Crystal; Space group; Functional; Result
potassium cobalt oxide (KCoO2); I-42d; hybrid DFT (HSE06); theoretical band gap 2.8 eV
Si2ON2 (disilicon dinitride oxide); Cmc21; r2SCANh; net magnetic moment 0.0 μB/atom
Al3BC3; Pnma; diffusion Monte Carlo on cohesion (with LDA's fixed nodes); cohesive energy by diffusion Monte Carlo 5.87 eV per atom
Nb3Mn2C; P4132; DFT (r2SCAN); volume 15 Å³/atom